DFT results

| compound | space group | system | functional | remark | highest zone-center phonon [cm⁻¹] |
|---|---|---|---|---|---|
| orthorhombic titanium monosilicide | No. 63 | - | PET-OMAD-S (machine-learned potential) | without LO-TO splitting | 456 |
| cubic FrCsPb2F6 | No. 225 | -2.4% biaxial strain parallel to (111), zero out-of-plane strain | DFT (PBEsol) | without LO-TO splitting | 452 |
| IrPdO4 | Cmmm | +2.25% biaxial strain in the (001) plane | DFT (PBEsol) | doubtful; without LO-TO splitting | 683 |
| orthorhombic TiMoRuPt | No. 47 | - | PET-MAD-S 1.6 (machine-learned potential) | without LO-TO splitting | 259 |